Computed values

At the PBEsol level, an atomically thin sheet of NbS2 shows a lattice parameter a of 3.299 Å, an average distance from each atom to its closest neighbor of 2.460 Å, a vertical height h between the lowest and highest atoms of 3.114 Å and a mean S–neighbor distance (3 nearest neighbors) of 2.460 Å.

According to PBE, Nb substituting for Zr in ZrO2 [Ccce] (under +1.5% of biaxial strain in the (110) plane, 1 in 8) has a lattice parameter a of 5.070 Å, a unit-cell parameter b of 5.200 Å, a unit-cell edge length c of 5.359 Å, an average nearest-neighbor distance at the 4-coordinate dopant site of 2.020 Å and a ΔV_atom/V_atom of -0.374 %.

According to rSCAN, a neutral aluminum antisite on the iron site in Fe2AlB2 [#65] (25-atom host supercell, chemical potentials taken from the elemental phases) (remark: doubtful: it includes the strain energy of another functional's geometry) has an energy of formation of 2.0 eV.

At the PBEsol level, a neutral carbon antisite on the nitrogen site in Zr4C3N [#221] (32 atoms/cell) shows a mean outward displacement of first-shell atoms from the defect site of -0.003 Å and a displacement d_max of the most displaced host atom of 0.008 Å.

According to PBE, the (100) face of MoP2 [#12] (film 14.7 angstroms in thickness) (remark: doubtful: it includes the strain energy of another functional's geometry) has a specific surface energy of 1.4 J/m2.

According to WC, the (110) face of MgAgAs-type YAuPb (film 14.3 angstroms in thickness) (remark: doubtful: it includes the strain energy of another functional's geometry) has a specific surface energy of 1.2 J/m2.

According to SCAN, substitutional manganese in body-centered cubic V (site fraction 1/32) has an electronic density of states near the Fermi level (within about 0.4 eV) of 1.513 states/eV per atom.

At the r2SCAN level, W2Mo3 [C2/m] shows an electronic density of states near the Fermi level (within about 0.2 eV) of 0.515 states/eV per atom.

At the HSE06@PBE level, In2Al2P3As [#35] shows a calculated E_gap of 1.9 eV.

According to LDA, InGaAsSb [#160] has a volume of 28 Å^3/atom.

According to PBE+D3(BJ), an atomically thin sheet of ScVAs2Br2 [#6] (number of layers: 1) (remark: doubtful) has an ionization potential of 5.5 eV.

At the r²SCAN+rVV10 level, MgCd3O4 [Cmc21] (remark: doubtful: it includes the strain energy of another functional's geometry) shows a formation enthalpy of -1.6 eV atom⁻¹.

At the LDA level, Ge substituting for Si (next to 3 Co, 1 Ni and 6 Si) in Co2NiSi6 [P-3m1] (16.7% Ge) shows an electronic density of states near the Fermi level (within about 0.4 eV) of 0.241 states/eV per atom.

According to r²SCAN+rVV10, a sheet of CdGeCl6 [R3] (2 layers) (remark: doubtful) has an EA of 5.2 eV.

According to WC, the (001) face of tetragonal rutile VO2 (film 7.0 angstroms in thickness) has an electronic density of states near the Fermi level (within about 0.2 eV) of 0.495 states/eV per atom, a degree of spin polarisation around EF of 79.63 % and a maximum spin magnetic moment on a single atom of 0.822 μ_B.

According to PBEsol, Ga4Al2N3P3 [#156] has a lattice parameter a of 3.501 Å and a unit-cell edge length c of 17.34 Å.

According to SevenNet-0 (machine-learned potential), the (100) face of MgZn3O4 [#44] (film 6.9 angstroms in thickness) has a specific surface energy of 1.0 J/m2.

At the PBE level, CoNiCu [C2/m] shows a net magnetic moment μ of 0.7 μB/atom.

At the rev-vdW-DF2 level, the (10-10) face of Nb2N3 [#164] (film 10.4 angstroms in thickness) (remark: doubtful: it includes the strain energy of another functional's geometry) shows a specific surface energy of 2.3 J/m2.

At the PBE level, substitutional arsenic on the silicon site in VCoSi [#216] (site fraction 1/8) shows a ΔE_sub of 0.5 eV.

At the PBE level, ZnAlCrS4 [Imma] shows a ρ of 3.561 g/cm^3, an average distance from each atom to its closest neighbor of 2.370 Å, a lattice parameter a of 7.101 Å, a unit-cell parameter b of 7.114 Å, a unit-cell edge length c of 10.06 Å and a mean Cr–neighbor distance (6 nearest neighbors) of 2.414 Å.

According to PBE, P substituting for S in a sheet of InS (25% P) (remark: doubtful) has a total spin magnetic moment of the cell of 0.410 μ_B and a maximum spin magnetic moment on a single atom of 0.090 μ_B.

At the LDA level, MgNi2O4 [#88] shows a calculated occupied-unoccupied gap of 0.000 eV.

At the r2SCAN level, a thin film exposing the (001) face of Fe4Ni (thickness ≈ 7 Å, W substituted for the outermost Fe) shows a net magnetic moment μ of 1.3 μB/atom.